DFT results

| Crystal | Space group | System | Method | Mean nearest-neighbour distance [Å] | z_max − z_min of the slab's atomic positions [Å] | Minimum interatomic distance [Å] |
|---|---|---|---|---|---|---|
| Au2GaTe3 (gold gallium telluride) | Cc | (010) surface plane, d_slab = 13.1 Å | DFT (r2SCAN) | 2.633 | 11.59 | 2.566 |
| HoB12 (holmium dodecaboride) | Fm-3m | (001) surface plane, d_slab = 7.4 Å | DFT (PBEsol) | 1.743 | 5.983 | 1.635 |
| Sn3P4 (tin phosphide) | R-3m | (11-20) surface plane, d_slab = 6.1 Å | DFT (r2SCAN) | 2.357 | 4.297 | 2.152 |
| Mg-Au-Sn compound MgAu2Sn | Fm-3m | (110) surface plane, d_slab = 9.5 Å | DFT (r2SCAN) | 2.873 | 7.261 | 2.837 |